crystal; symmetry; case; theory; remark; result
beta-Ga2O3; #12; Co dopant on a Ga site, on the Ga site with 6 O neighbours at a mean 2.00 Å, net spin 2 μB at charge 0 and 3 μB at charge -1, in a metastable form at charge 0; DD-r2SCAN; "a lower electronic state was found; the host also self-traps holes; such barriers missed their lab check, and real ones can be far lower"; Marcus barrier for hole capture in charge state -1 0.36 eV
diamond cubic Si; Fd-3m; Bi on Si's site next to interstitial Si, net spin 1 μB at charge +2 and 0 μB at charge +1, in a metastable form at charge +1; r2SCAN meta-GGA; "one charge is never the lowest (negative U); it has rearranged away from the named sites; the pair isn't bound at some charges; such barriers missed their lab check, and real ones can be far lower"; "Marcus barrier for conduction-band electron capture by the +2 charge state 0.16 eV; classical hole capture barrier at charge +1 from the configuration coordinate diagram 0.00 eV; Marcus barrier for hole capture in charge state +1 0.00 eV"